Calculated properties

(100) AlIn₄P₄Sb surface in I4̄m2, no. 119, t_film = 8.4 Å by GGA-PBEsol => surface energy 0.62 J/m²